DFT results

Formula & Symmetry & System & Functional & Remark & Specific surface energy [J/m^2] \\
\hline
orthorhombic Hf3CoGe2 & Pnma & (100)-oriented surface, 15.8 Å film & optB88-vdW & doubtful: it includes the strain energy of another functional's geometry & 1.88 \\
orthorhombic Pt4Pd3 & Immm & (010)-oriented surface, 3.9 Å film & EAM (force field) & - & 2.12 \\